First-principles data

r2SCAN gives orthorhombic Y2ZnS4 (Pnma) an elastic constant (C44) of 30.8 GPa, an elastic constant (C55) of 30.4 GPa and an elastic constant (C66) of 28.2 GPa. r2SCAN gives monoclinic Gd3Si2S8Br (C2/c) an elastic constant (C46) of 3.1 GPa. r2SCAN+U predicts that triclinic V4O5F7 (P1) has an elastic constant (C24) of 5.1 GPa, an elastic constant (C25) of 0.0 GPa, an elastic constant (C26) of -1.5 GPa, an elastic constant (C34) of 8.8 GPa, an elastic constant (C35) of 0.5 GPa and an elastic constant (C36) of -0.2 GPa. r2SCAN gives orthorhombic TiV4Al (Cmmm) an elastic constant (C11) of 245 GPa, an elastic constant (C12) of 89.1 GPa, an elastic constant (C13) of 59.7 GPa, an elastic constant (C22) of 171 GPa, an elastic constant (C23) of 96.6 GPa and an elastic constant (C33) of 243 GPa. r2SCAN gives monoclinic Sc6GeP2Te3 (C2/m) an elastic constant (C44) of 72.6 GPa, an elastic constant (C55) of 49.3 GPa, an elastic constant (C66) of 43.9 GPa, an elastic constant (C15) of 13.7 GPa, an elastic constant (C25) of -7.4 GPa and an elastic constant (C35) of -5.7 GPa. r2SCAN predicts that monoclinic Ca2Au7Al3 (P2/m) has an elastic constant (C11) of 126 GPa, an elastic constant (C12) of 85.7 GPa, an elastic constant (C13) of 71.9 GPa, an elastic constant (C22) of 192 GPa, an elastic constant (C23) of 78.5 GPa and an elastic constant (C33) of 148 GPa. r2SCAN+rVV10 gives La9CSb5O4 (P4/n) an elastic constant (C11) of 132 GPa, an elastic constant (C12) of 49.2 GPa, an elastic constant (C13) of 31.4 GPa, an elastic constant (C33) of 120 GPa, an elastic constant (C44) of 24.0 GPa and an elastic constant (C66) of 34.7 GPa. r2SCAN predicts that cubic MgCo6GaC2 (Fm-3m) has an elastic constant (C11) of 367 GPa, an elastic constant (C12) of 126 GPa and an elastic constant (C44) of 86.1 GPa.